Task: estimate the r2SCAN on HSE06 geometries result for a N–La defect pair (N(O)–La(Hf)) in baddeleyite-type HfO2 (charge -1, spin 1/2, on the O site with 4 Hf at a mean 2.20 Å, about C1 symmetry, nucleus: Hf with 6 O at 2.04 to 2.29 Å and 1 N at 2.22 Å, 2.22 Å from the atom with the most spin) (remark: this charge is never the stable one).
Answer: net spin on the atom (in its Voronoi cell) -0.004 electrons